With r2SCAN+rVV10 with HSE06 band edges, we obtain for ZrNI on ZrSe2 a band offset CBM(ZrNI) − CBM(ZrSe2) of 0.678 eV.